{"compound": "Cs16Hg7SnI8Br24", "space_group": "Cm", "method": "HSEsol", "volume [Å³ per atom]": 42.9}